DFT results

orthorhombic Al2Ba3Sb4 in Pnma by r2SCAN+rVV10 → ΔE_f -0.95 eV per atom